Computed values

adsorbed SiH3CH2CHCH2 on Co/Si-terminated CoSi2(110) / rev-vdW-DF2 (remark: this method missed its lab check) / ΔE_ads (negative for stable adsorption) -1.37 eV / E_form (ref. CH4(g), SiH4(g), H2(g)) 1.67 eV
GeH4/GaN(10-10) adsorption system with a bare substrate, adsorbed without dissociation, 1.01/nm² / RPBE-D3//r2SCAN+rVV10 (remark: not checked against measurements; at best metastable, as a reacted form is lower in r2SCAN+rVV10) / binding energy to the surface (negative if bound) -0.43 eV
CH3NCCH2 on Al-terminated Ni2Al3(10-11) / optB88-vdW//rev-vdW-DF2 (remark: the same calculation in rev-vdW-DF2 missed its lab check) / ΔE_ads (negative for stable adsorption) -3.29 eV / E_form (ref. CH4(g), NH3(g), H2(g)) 1.74 eV
MoI4 adsorbed on Si-terminated Mo3Si(110) precovered with 17.7 Si per nm², 1.35 nm² cell / RPBE//rev-vdW-DF2 (remark: the same calculation in rev-vdW-DF2 missed its lab check on clean surfaces; the surface itself rearranges; the search may have missed a lower arrangement of the layer) / ΔE_ads (negative for stable adsorption) -1.35 eV